Computed values

individual Ru adatom on Ti(0001) at +3% (tensile) in-plane biaxial strain
functional: PBEsol
distance to the nearest Ti atom (at the easiest hop's saddle): 2.25 Å
height above the clean surface's outermost atom (at the easiest hop's saddle): 1.54 Å
magnitude of its Hirshfeld spin moment (at the easiest hop's saddle): 0.01 μB

single N atom adsorbed on clean TiN(111) with Ti as the outermost layer
functional: rev-vdW-DF2
distance to the nearest Ti atom (at its lowest site): 1.93 Å
height above the clean surface's outermost atom (at its lowest site): 1.13 Å
Bader charge (at its lowest site): -1.44 e
magnitude of its Hirshfeld spin moment (at its lowest site): 0.00 μB